Simulation summary

| Formula | Functional | Remark | Conduction-band offset (top layer minus the bottom layer) [eV] |
|---|---|---|---|
| PtTeS/Mo0.75W0.25S2 bilayer | r2SCAN+rVV10 with HSE06 band edges | - | -1.116 |
| PtTeSe/HfSeS bilayer | r2SCAN+rVV10 with HSE06 band edges | - | 0.193 |
| HfSeS on Mo0.25W0.75Te2 | r2SCAN+rVV10 with HSE06 band edges | unreliable, as it has next to no gap | -1.041 |
| ZrSeS/WTe2 bilayer | r2SCAN+rVV10 with HSE06 band edges | unreliable, as it has next to no gap | -1.122 |
| ZrSe2/PtTeS bilayer | r2SCAN+rVV10 with HSE06 band edges | - | 0.287 |
| WSi2N4/CdPSe3 bilayer | r2SCAN+rVV10 with HSE06 band edges | - | 0.879 |
| MoSeS/HfSe2 bilayer | r2SCAN+rVV10 with HSE06 band edges | - | 0.389 |
| Mo0.5W0.5Se2/MgAl2Se4 bilayer | r2SCAN+rVV10 with HSE06 band edges | - | -0.376 |
| MoTeSe on WSe2 | r2SCAN+rVV10 with HSE06 band edges | - | -0.628 |
| PtS2/MoSi2N4 bilayer | r2SCAN+rVV10 with HSE06 band edges | - | -0.681 |
| PtSTe/PtTeSe bilayer | r2SCAN+rVV10 with HSE06 band edges | - | 0.528 |
| HfSSe/SnS bilayer | r2SCAN+rVV10 with HSE06 band edges | - | -1.612 |
| SiH/WSTe bilayer | r2SCAN+rVV10 with HSE06 band edges | - | 0.314 |
| MoTeS/GaS bilayer | r2SCAN+rVV10 with HSE06 band edges | - | -1.207 |
| phosphorene/HfS3 bilayer | r2SCAN+rVV10 with HSE06 band edges | - | 0.813 |
| Mo0.75W0.25Se2/ZrNBr bilayer | r2SCAN+rVV10 with HSE06 band edges | - | 0.705 |